DFT results

short-circuited Ru(0001)/Pca2_1-HfO₂(111)/Ru(0001) heterostructure, 6 cation planes thick, hcp Ru strained to fit the film, abrupt single-domain model, polarization counted from cubic fluorite, with 1/2 N added for each outermost cation at its top interface / PBEsol on r2SCAN+rVV10 geometries (remark: not checked against measurements; such voltages were far off in lab checks, mostly with the wrong sign) / built-in potential at zero displacement field (top minus bottom electron barrier) 0.23 V